Calculated properties

With r2SCAN molecular dynamics, we obtain for a recoiling C atom in C (space group Fd-3m) (bonded to 4 C, 184-atom cell at 0 K, kicked about 3° off [111], 3° from pointing at a bonded neighbour, on a line that passes 0.1 Å from the C atom 1.5 Å ahead, one trajectory after a recoil of 35.7 eV) an E_pot(t = 23.73 fs) − E_pot(perfect crystal) of 28.22 eV, an E_pot(t = 35.57 fs) − E_pot(perfect crystal) of 27.35 eV, an E_pot(t = 54.54 fs) − E_pot(perfect crystal) of 25.89 eV, an E_pot(t = 81.93 fs) − E_pot(perfect crystal) of 24.05 eV and an E_pot(t = 121.56 fs) − E_pot(perfect crystal) of 22.95 eV.
With HSE06 on r2SCAN geometries, we obtain for a knocked-on nitrogen atom in aluminum nitride (space group #186) (wurtzite structure, bonded to 4 Al, 192-atom cell at 0 K, kicked about 3° off the line of one of its bonds, away from that neighbour, 68° from pointing at a bonded neighbour, 106° from the c axis, on a line that passes 1.4 Å from the N atom 4.1 Å ahead, one trajectory after a recoil of 22.6 eV) (remark: not checked against measurements) a trajectory's peak potential energy above that of the defect-free crystal of 17.56 eV.
Calculations on a recoiling Si atom in SiGe (space group F-43m) (bonded to 4 Ge, 144-atom cell at 0 K, kicked about 3° off [-1-1-1], 68° from pointing at a bonded neighbour, on a line that passes 2.1 Å from the Ge atom 4.1 Å ahead, one trajectory after a recoil of 9.95 eV) with RPBE on r2SCAN geometries (remark: not checked against measurements) yield a trajectory's peak potential energy above that of the defect-free crystal of 7.01 eV.
Calculations on a knocked-on aluminum atom in alumina (corundum structure, bonded to 6 O, 190-atom cell at 0 K, kicked along [0.05 0.95 -1 -0.04], 38° from pointing at a bonded neighbour, on a line that passes 0.8 Å from the O atom 4.3 Å ahead, one trajectory after a recoil of 17.2 eV) with r2SCAN meta-GGA (remark: not checked against measurements) yield a trajectory's peak potential energy above that of the defect-free crystal of 12.24 eV.